Formula & System & Functional & Remark & Defect level (+7/+5) above E$_V$ of a-InGaZnO$_4$ [eV] \\
\hline
C on O's site with added H near the interface of amorphous Al2O3 on amorphous InGaZnO4 & 6.9 Å into the amorphous InGaZnO4 from interface 1 & r2SCAN meta-GGA & one site in one model; one charge is only metastable; the glass itself may hold the carrier; the passivant doesn't stay bonded at the defect; includes a wider rearrangement of the stack; an unsure charge correction; its depth differs with its charge; the same calculation in HSE06 missed its lab check & 2.36 \\